Zn2CdHg4STe6 (space group #8) | PET-MAD-S 1.6 (machine-learned potential) | energy of formation: -0.37 eV per atom